Q: What does HSE06 hybrid DFT give for MnGaSb2O6 in P-1, No. 2?
A: The calculated energy gap is 2.83 eV.